Calculated properties

Calculations on Ga2O3 (C2/m) (β-gallia-type structure, axes b < c < a, β = 104°, in uniaxial strain normal to (010), lateral lattice held) with r2SCAN meta-GGA (remark: past the first instability in r2SCAN) yield a d(Ga–O) of the most stretched bond at tensile strain ε = 9% of 2.238 Å, a d(Ga–O) of the most stretched bond at tensile strain ε = 12% of 2.304 Å, a d(Ga–O) of the most stretched bond at tensile strain ε = 15% of 2.383 Å, a d(Ga–O) of the most stretched bond at tensile strain ε = 18% of 2.476 Å, a d(Ga–O) of the most stretched bond at tensile strain ε = 21% of 2.593 Å and a d(Ga–O) of the most stretched bond at tensile strain ε = 24% of 2.718 Å.